Calculated properties

DFT-PBEsol predicts that HfNbO4 (space group Pc) has a heat of formation of -3.1 eV atom⁻¹. DFT-PBEsol predicts that BaSrCdP2 (space group Cmc21) has an atomic volume of 28 Å^3/atom. DFT-HSE06 gives tetragonal manganese mononitride (MnN) (space group I4/mmm, #139) (+2% (100) biaxial strain, out-of-plane dimension fixed) a N(E) within ~0.4 eV of EF of 0.203 states/eV per atom and a largest atomic spin magnetic moment of 3.649 μ_B. As measured, unstrained MnN (θ, tetragonally distorted rocksalt, I4/mmm) has an ordered moment of 3.3 μB (for Mn, 298 K, neutron powder diffraction). DFT (LDA) gives orthorhombic Ga2IrBa (space group Cmmm, #65) (remark: doubtful: it includes the strain energy of another functional's geometry) a heat of formation of -0.4 eV atom⁻¹. DFT-PBEsol gives CsAuHgTe2 (space group Cmme) a bulk modulus K of 16 GPa. SevenNet-0 (machine-learned potential) gives rhombohedral Ni9Y2Mg (space group R3m, #160) a lowest ω_opt(Γ) (< 0 if imaginary) of 91.73 cm^-1. GLLB-SC gives trigonal RhC6N6H3 (space group P-31m, #162) ((0001) biaxial strain, ε = +1.2%) a hole conductivity effective mass (directional harmonic mean) of 3.009 mₑ. DFT (LDA) predicts that orthorhombic PtFe3 (space group Immm, #71) has a N(E) within ~0.2 eV of EF of 0.826 states/eV per atom, a mean Fermi velocity ⟨vF⟩ of 3.266 10⁵ m/s, a spin polarization near the Fermi level of -48.20 % and a largest atomic spin magnetic moment of 2.669 μ_B. Experimentally, PtFe3 (ordered fcc, Pm-3m) has an ordered moment of 2.7 μB (for Fe).